A surface O atom (bonded to Si, and to Sn of the adsorbate; level with the adsorbate-free surface's top heavy atom) beside the adsorbed product of the step O-H* + Sn(NMe2)4 → O-Sn(NMe2)3* + HNMe2 on Si(100)-(2×1):H,OH with one of each on every dimer and all OH along the same edge of the row (adsorption density 0.85 nm⁻²) was studied in r2SCAN+rVV10 (remark: the surface is metastable, as it has a lower form; the product may have lower forms), where its length of the O–Si bond equals 1.64 angstrom and its oxygen–tin bond distance to the adsorbate equals 1.96 angstrom.
A surface O atom (bonded to Si, and to V of the adsorbate; level with the adsorbate-free surface's top heavy atom) beside the adsorbed product of the step O-VOCl2* + H → O-VOCl* + HCl (earlier: VOCl3 binds at O-H and loses Cl as HCl) on hydroxylated α-cristobalite SiO$_{2}$(101) (single silanols, 4.9 OH/nm²) (adsorption density 0.61 nm⁻²) was studied in r2SCAN+rVV10 (remark: the product may have lower forms), where its length of the O–Si bond equals 1.62 angstrom and its oxygen–vanadium bond distance to the adsorbate equals 1.81 angstrom.